First-principles data

Task: estimate the r²SCAN+D3(BJ) result for Ag2SnCl6 [R-3] (-1% biaxial strain in the (0001) plane) (remark: doubtful).
Answer: lattice constant c 17.05 Å